Simulation summary

Q: What does HSE06 give for Na2BaUOS4 (Imm2)?
A: The calculated bandgap is 1.89 eV.

Task: estimate the HSE06 result for Si7AsH7 (Pm).
Answer: calculated bandgap 2.64 eV

Q: What does r2SCAN+rVV10 give for TlBiTe2 (R-3m)?
A: The calculated bandgap is 0.55 eV.

Task: estimate the rev-vdW-DF2 result for Y2MgGa2 (P4/mbm).
Answer: calculated bandgap 0.00 eV